Calculated properties

Within DD-r²SCAN, Ba_Hf-F_O in baddeleyite-type HfO₂ (O sublattice position coordinated by 3 Hf atoms, mean separation 2.08 Å, total spin magnetization 1 μB (charge state -2), 0 μB (charge state -3)) (remark: it has rearranged away from the named sites; one charge is never the lowest (negative U); such values missed their lab check) is found to have an optical ionization energy (vertical) for electron detrapping from charge -3 of 1.40 eV.

Va_Si-Oᵢ in 4H-SiC (Si site with quasi-cubic stacking, spin magnetic moments of 1 μB in the -1 charge state and 0 μB in the -2 charge state, with the -1 state in a metastable atomic configuration) was studied in r²SCAN (remark: the same atoms are lower as another defect; such energies were too low in their lab check), where its optical ionization energy (vertical) for electron detrapping from charge -2 equals 0.68 eV, its vertical optical emission energy, defect to valence band, charge -2 before capture equals 1.93 eV and its vertical excitation energy from the VBM to the defect level, initial charge state -1 equals 2.58 eV.

The point defect F_O in corundum (Al₂O₃) (net magnetization 0 μB (q = +1), 1 μB (q = 0)) was studied in r²SCAN (remark: one charge is never the lowest (negative U); one charge would lose its carrier to a band; such energies were too low in their lab check), where its optical ionization energy (vertical) for electron detrapping from charge 0 equals 2.45 eV and its vertical optical emission energy, defect to valence band, charge 0 before capture equals 4.70 eV.

Within HISS, F on O's site in cubic Sc2O3 [Ia-3] (net spin 1 μB at charge 0 and 0 μB at charge -1) (remark: such values missed their lab check) is found to have an optical ionization energy (vertical) for electron detrapping from charge -1 of 1.55 eV and a vertical optical emission energy, defect to valence band, charge -1 before capture of 5.10 eV.

Within DD-r²SCAN, Sc on Y's site in cubic Y2O3 [Ia-3] (on the Y site with 6 O neighbours at a mean 2.28 Å, net spin 1 μB at charge +1 and 0 μB at charge 0) (remark: the host also self-traps holes; such values missed their lab check) is found to have a vertical excitation energy from the VBM to the defect level, initial charge state +1 of 2.45 eV.

Within HSE06, the point defect C_Si in beta-Si₃N₄ [P6₃/m] (net magnetization 1 μB (q = -3), 0 μB (q = -4)) (remark: one charge is never the lowest (negative U); it has rearranged away from the named sites; the same atoms are lower as another defect; an unsure charge correction; such energies were too low in their lab check) is found to have an optical ionization energy (vertical) for electron detrapping from charge -4 of 2.63 eV and a vertical optical emission energy, defect to valence band, charge -4 before capture of 3.14 eV.

P_N-Fᵢ in GaN (gallium nitride) (total spin moment of 0 μB in the +3 charge state and 1 μB in the +2 charge state, with a metastable structure in the +2 charge state) was studied in HISS (remark: it has rearranged away from the named sites; one charge is never the lowest (negative U); such values missed their lab check), where its optical ionization energy (vertical) for electron detrapping from charge +2 equals 2.53 eV and its vertical optical emission energy, defect to valence band, charge +2 before capture equals 1.53 eV.

Within r²SCAN, O on As's site in zinc-blende AlAs [F-43m] (net spin 1 μB at charge 0 and 0 μB at charge -1) (remark: such energies were too low in their lab check) is found to have an optical ionization energy (vertical) for electron detrapping from charge -1 of 1.40 eV and a vertical optical emission energy, defect to valence band, charge -1 before capture of 0.41 eV.

Within HISS, the point defect Ti_Hf in HfZrO₄ (hafnium zirconium oxide) [Pc] (net magnetization 1 μB (q = +1), 0 μB (q = 0)) (remark: the same atoms are lower as another defect; the host also self-traps holes; such values missed their lab check) is found to have a vertical excitation energy from the VBM to the defect level, initial charge state +1 of 2.50 eV.

The point defect Tc_Ge in rutile GeO₂ (net magnetization 3 μB (q = 0), 2 μB (q = -1)) was studied in r²SCAN (remark: one charge would lose its carrier to a band; such energies were too low in their lab check), where its optical ionization energy (vertical) for electron detrapping from charge -1 equals 0.33 eV and its vertical optical emission energy, defect to valence band, charge -1 before capture equals 2.17 eV.

Within HISS, C_Si-Hᵢ in zinc-blende SiGe (ordered compound, not a random alloy, M_tot(q = 0) = 1 μB, M_tot(q = -1) = 0 μB, q = -1 in a local, not global, energy minimum) (remark: the same atoms are lower as another defect; such values missed their lab check) is found to have an optical ionization energy (vertical) for electron detrapping from charge -1 of 0.44 eV, a vertical optical emission energy, defect to valence band, charge -1 before capture of 0.92 eV and a vertical excitation energy from the VBM to the defect level, initial charge state 0 of 1.31 eV.

The point defect Va_O in tetragonal rutile SnO₂ (net magnetization 1 μB (q = +1), 0 μB (q = 0)) was studied in HSE06 (remark: such energies were too low in their lab check), where its optical ionization energy (vertical) for electron detrapping from charge 0 equals 1.33 eV and its vertical optical emission energy, defect to valence band, charge 0 before capture equals 1.54 eV.

Within r²SCAN, Li_Zn-Li_Zn in InGaZnO₄ (indium gallium zinc oxide) [P2/m] (ordered cation arrangement, net magnetization 1 μB (q = -1), 0 μB (q = -2)) (remark: the pair isn't bound at some charges; such energies were too low in their lab check) is found to have a vertical excitation energy from the VBM to the defect level, initial charge state -1 of 1.76 eV.

B_Si-P_Si in low quartz (SiO₂) (total spin moment of 1 μB in the -1 charge state and 0 μB in the -2 charge state, with a metastable structure in the -2 charge state) was studied in HISS (remark: one charge is never the lowest (negative U); the pair isn't bound at some charges; such values missed their lab check), where its optical ionization energy (vertical) for electron detrapping from charge -2 equals 4.28 eV and its vertical optical emission energy, defect to valence band, charge -2 before capture equals 4.70 eV.

The point defect Se_N in AlN (aluminum nitride) (net magnetization 0 μB (q = +1), 1 μB (q = 0)) was studied in HSE06 (remark: such energies were too low in their lab check), where its optical ionization energy (vertical) for electron detrapping from charge 0 equals 1.75 eV and its vertical optical emission energy, defect to valence band, charge 0 before capture equals 3.84 eV.

Within HISS, N on B's site in BN [F-43m] (net spin 0 μB at charge 0 and 1 μB at charge -1) (remark: a lower electronic state was found; such values missed their lab check) is found to have an optical ionization energy (vertical) for electron detrapping from charge -1 of 3.65 eV and a vertical optical emission energy, defect to valence band, charge -1 before capture of 3.01 eV.

Within HISS, Cr on Ti's site in anatase TiO2 [I41/amd] (net spin 2 μB at charge +2 and 1 μB at charge +1) (remark: the same atoms are lower as another defect; the spin is unsure; the host also self-traps holes; such values missed their lab check) is found to have a vertical excitation energy from the VBM to the defect level, initial charge state +2 of 2.83 eV.

Within HISS, the point defect Gaᵢ in GaP (gallium phosphide) (net magnetization 0 μB (q = +1), 1 μB (q = 0)) (remark: one charge is never the lowest (negative U); such values missed their lab check) is found to have an optical ionization energy (vertical) for electron detrapping from charge 0 of 1.29 eV and a vertical optical emission energy, defect to valence band, charge 0 before capture of 1.25 eV.

The point defect Sc_Zn in cubic ZnS (net magnetization 0 μB (q = +1), 1 μB (q = 0)) was studied in HSE06 (remark: such energies were too low in their lab check), where its optical ionization energy (vertical) for electron detrapping from charge 0 equals 0.69 eV, its vertical optical emission energy, defect to valence band, charge 0 before capture equals 2.69 eV and its vertical excitation energy from the VBM to the defect level, initial charge state +1 equals 3.37 eV.

The point defect Va_O in zircon-type ZrSiO₄ (net magnetization 0 μB (q = 0), 1 μB (q = -1)) was studied in HSE06 (remark: such energies were too low in their lab check), where its optical ionization energy (vertical) for electron detrapping from charge -1 equals 1.41 eV and its vertical optical emission energy, defect to valence band, charge -1 before capture equals 5.05 eV.

Within r²SCAN, Pt on Ti's site in tetragonal SrTiO3 [I4/mcm] (net spin 0 μB at charge 0 and 1 μB at charge -1) (remark: one charge would lose its carrier to a band; depends on the cell's size; may include a distortion of the host itself; such energies were too low in their lab check) is found to have an optical ionization energy (vertical) for electron detrapping from charge -1 of 0.84 eV and a vertical optical emission energy, defect to valence band, charge -1 before capture of 1.46 eV.

The point defect Cr_Ga in CuAu-I ordered GaInAs₂ (net magnetization 3 μB (q = 0), 4 μB (q = -1)) was studied in DD-r²SCAN (remark: such values missed their lab check), where its optical ionization energy (vertical) for electron detrapping from charge -1 equals 0.27 eV and its vertical optical emission energy, defect to valence band, charge -1 before capture equals 0.38 eV.

Within HISS, the point defect Ir_Zr in monoclinic ZrO₂ (net magnetization 4 μB (q = +3), 3 μB (q = +2)) (remark: the spin is unsure; the host also self-traps holes; such values missed their lab check) is found to have a vertical excitation energy from the VBM to the defect level, initial charge state +3 of 2.13 eV.

Within HSE06, C_Si-Clᵢ in Si (total spin moment of 1 μB in the 0 charge state and 0 μB in the -1 charge state, with a metastable structure in the 0 charge state) (remark: it has rearranged away from the named sites; such energies were too low in their lab check) is found to have an optical ionization energy (vertical) for electron detrapping from charge -1 of 0.36 eV and a vertical optical emission energy, defect to valence band, charge -1 before capture of 0.78 eV.

Within HISS, the point defect Te_O in bixbyite In₂O₃ (net magnetization 1 μB (q = +1), 0 μB (q = 0)) (remark: one charge is never the lowest (negative U); such values missed their lab check) is found to have an optical ionization energy (vertical) for electron detrapping from charge 0 of 2.27 eV.

Ca_Ga-Va_Ga in monoclinic Ga₂O₃ (on the 4-fold O-coordinated Ga site (mean Ga–O 1.84 Å) and the 6-fold O-coordinated Ga site (mean Ga–O 2.00 Å), magnetic moment 2 μB in the +2 charge state and 1 μB in the +1 state, metastable configuration for charges +2 and +1) was studied in HISS (remark: one charge is never the lowest (negative U); the same atoms are lower as another defect; may be a broken-symmetry spin state; the host also self-traps holes; such values missed their lab check), where its vertical excitation energy from the VBM to the defect level, initial charge state +2 equals 2.06 eV.